First-principles data

Crystal; Space group; System; Method; Result
Cs4Mn3ZnF12; R-3m, No. 166; -; PBE+U; "length of lattice vector a 6.314 Å; unit-cell parameter c 31.02 Å"
CdHgS2; P3m1, No. 156; -; HSE06@PBE; calculated energy gap 1.03 eV
PbGeSe3; P3m1, No. 156; -3% biaxial strain in the (0001) plane; rVV10; "length of lattice vector a 3.882 Å; unit-cell parameter c 9.836 Å; calculated density 6.685 g/cm³; mean distance to the closest neighbouring atom 2.752 Å; shortest Se–neighbor distance in the first coordination shell 2.680 Å; longest Se–neighbour distance in the first coordination sphere 2.825 Å"
LaYPt4Pb4; P4mm, No. 99; -; PET-MAD-S 1.6 (machine-learned potential); softest optical mode frequency at q = 0 (negative if unstable) -52.00 1/cm